crystal & symmetry & case & theory & remark & result \\
\hline
SrMgGe & Pnma & interstitial Sr & r²SCAN with HSE06 band edges & further charges may be stable & (2+/+) charge transition level above the VBM 0.37 eV; (2+/+) charge transition level below the CBM 0.02 eV; (+/0) charge transition level above the VBM 0.39 eV; (+/0) charge transition level below the CBM 0.01 eV \\
cooperite (platinum(II) sulfide) & - & interstitial copper, under the most favorable growth conditions for the defect & r²SCAN with HSE06 band edges & - & defect formation energy ΔH_D,q (q = +1, E_F = E_V) 0.40 eV; defect formation energy ΔH_D,q (q = 0, E_F = E_V) 2.03 eV \\
CsGaH & C2/m & - & r²SCAN+rVV10 & - & monolayer thickness excluding van der Waals radii 3.74 Å; interlayer d-spacing of the bulk 5.66 Å; shortest interlayer contact 3.96 Å \\
Hf2ON2 & P1 & silicon-for-nitrogen substitution, Wyck. 1a, frac. coords. 0.74 0.49 0.95 & r²SCAN with HSE06 band edges & further charges may be stable & zero-phonon energy for hole capture at a centre of charge -1 2.97 eV; Franck–Condon relaxation energy on hole trapping by the -1 charge state 0.48 eV; average phonon energy for hole capture in charge state -1 58 meV; lower bound on the Huang–Rhys factor S for hole capture in charge state -1 8.2; classical barrier height E_b for nonradiative h⁺ capture at q = -1 3.27 eV; luminescence peak if a centre of charge -1 captures a hole radiatively 2.50 eV \\